Simulation summary

* SiH2(NEt2)2 adsorbed on bare W(110), coverage 0.67 per nm², intact: r²SCAN+rVV10 (remark: at best metastable, as a reacted form is lower in r2SCAN+rVV10) shortest bond from adsorbate Si to surface W 2.53 Å, shortest bond from adsorbate N to surface W 2.34 Å, shortest bond from adsorbate H to surface W 1.81 Å, largest change in Si-H bond length on adsorption 0.205 Å, largest change in Si-N bond length on adsorption 0.141 Å, largest change in C-N bond length on adsorption 0.038 Å